Calculated properties

PBEsol gives a sheet of Sb4S3Se3 (+2% biaxial strain in its plane) an E(ε) − E(0) of 3.024 meV per atom and an average in-plane stress (tensile positive) of 0.342 N/m.

PBE predicts that TlSe-type In$_{0.5}$Ga$_{0.5}$Se (-4.5% biaxial strain in (100), no Poisson relaxation) has an E(ε) − E(0) of 28.37 meV per atom and a mean biaxial stress (tension positive) of -4.089 GPa.

MACE-MPA-0 (machine-learned potential) predicts that Ti$_2$CSn MAX phase (+0.75% [11$\bar{2}$0]/[1$\bar{1}$00] shear strain) has an E(ε) − E(0) of 0.224 meV per atom and a shearing stress of 0.638 GPa.

PBE predicts that AlLiK$_8$P$_4$ (C2/m) (biaxial ε$_∥$ = +1.5%, (010) plane) has an E(ε) − E(0) of 1.314 meV per atom and a mean biaxial stress (tension positive) of 0.408 GPa.

PBE gives ordered Mg$_{0.75}$Zn$_{0.25}$O (Pm$\bar{3}$m) (+1% uniaxial deformation along [110], cell otherwise fixed) an E(ε) − E(0) of 0.794 meV per atom and a stress along the uniaxial loading direction (positive for tension) of 2.969 GPa.

r2SCAN gives ordered Ge$_{1.5}$Si$_{1.5}$N$_4$ (Pm) (+1.6% biaxial strain in (001), no Poisson relaxation) (remark: doubtful) an E(ε) − E(0) of 8.875 meV per atom.

PBE predicts that Mn$_3$CdLi$_2$O$_8$ (R$\bar{3}$m) (biaxial ε$_∥$ = -3%, (11$\bar{2}$0) plane) (remark: doubtful) has an E(ε) − E(0) of 11.75 meV per atom.

PBE gives ordered Hf$_{0.5}$Ti$_{0.5}$O$_2$ (P2$_1$2$_1$2) (biaxial ε$_∥$ = -3%, (001) plane) (remark: doubtful) an E(ε) − E(0) of 21.71 meV per atom.

rigid-ion Morse (force field) gives Sr3ZrTi2O9 (P-3m1) (+3% uniaxial strain along [0001], other dimensions held) an E(ε) − E(0) of 10.51 meV per atom and a stress along the uniaxial loading direction (positive for tension) of 8.538 GPa.

GFN1-xTB (tight binding) gives Al$_3$P$_2$As (P3m1) (+1% uniaxial deformation along [0001]) an E(ε) − E(0) of 0.825 meV per atom and a stress along the uniaxial loading direction (positive for tension) of 1.221 GPa.

PBEsol predicts that scheelite HfGeO$_4$ (+2.25% [100]/[001] shear strain) has an E(ε) − E(0) of 1.317 meV per atom and a shearing stress of 1.824 GPa.

MACE-MPA-0 (machine-learned potential) predicts that MoN (P63/mmc) (+2% biaxial strain in the (0001) plane, other dimensions held) has an E(ε) − E(0) of 21.60 meV per atom and a mean biaxial stress (tension positive) of 16.39 GPa.

PET-MAD-S 1.6 (machine-learned potential) predicts that Al$_3$PAsSb (P3m1) (biaxial ε$_∥$ = -4.5%, (0001) plane) has an E(ε) − E(0) of 45.39 meV per atom and a mean biaxial stress (tension positive) of -7.112 GPa.

MACE-MPA-0 (machine-learned potential) gives ordered Ta$_{0.25}$Nb$_{0.75}$C (Cmmm) (+2% biaxial strain in (001), no Poisson relaxation) an E(ε) − E(0) of 21.54 meV per atom and a mean biaxial stress (tension positive) of 14.36 GPa.

PBE predicts that InAg$_2$ (Pmm2) (biaxial ε$_∥$ = +2.4%, (100) plane) (remark: doubtful) has an E(ε) − E(0) of 7.038 meV per atom.

PBEsol predicts that ordered Hf$_{0.25}$Zr$_{0.75}$O$_2$ (P$\bar{4}$m2) (biaxial ε$_∥$ = -0.8%, (001) plane) has an E(ε) − E(0) of 2.741 meV per atom and a mean biaxial stress (tension positive) of -4.763 GPa.

REBO (force field) predicts that a sheet of MoS2 (-0.8% biaxial strain in its plane) has an E(ε) − E(0) of 2.347 meV per atom and an average in-plane stress (tensile positive) of -1.648 N/m.

EAM (force field) gives PbMg (Pmma) (biaxial ε$_∥$ = +1.5%, (001) plane) (remark: doubtful: it relaxed to a cell whose proportions differ from the given one's by over 8%) an E(ε) − E(0) of 2.108 meV per atom and a mean biaxial stress (tension positive) of 0.854 GPa.

PET-MAD-S 1.6 (machine-learned potential) gives PdPt$_7$GeSi$_7$ (Pm) (+3% biaxial strain in (001), no Poisson relaxation) an E(ε) − E(0) of 28.32 meV per atom and a mean biaxial stress (tension positive) of 9.287 GPa.

PBE predicts that ordered PbS$_{0.25}$Se$_{0.5}$Te$_{0.25}$ (R3m) (+1% biaxial strain in (0001), no Poisson relaxation) has an E(ε) − E(0) of 1.862 meV per atom and a mean biaxial stress (tension positive) of 0.989 GPa.

PBE predicts that NbTaO$_5$ (Pm) (-0.75% uniaxial deformation along [001]) has an E(ε) − E(0) of 0.361 meV per atom and a stress along the uniaxial loading direction (positive for tension) of -0.930 GPa.

LDA gives 2H-SnS$_2$ (P$\bar{3}$m1) (biaxial ε$_∥$ = +0.5%, (0001) plane) an E(ε) − E(0) of 0.474 meV per atom and a mean biaxial stress (tension positive) of 0.745 GPa.

PBEsol predicts that NbNaS$_2$ (P6$_3$/mmc) (biaxial ε$_∥$ = +3%, (11$\bar{2}$0) plane) has an E(ε) − E(0) of 16.00 meV per atom and a mean biaxial stress (tension positive) of 4.696 GPa.

PBEsol gives SiO2 (Fd-3m) (+1% biaxial strain in the (111) plane) an E(ε) − E(0) of 2.994 meV per atom and a mean biaxial stress (tension positive) of 2.773 GPa.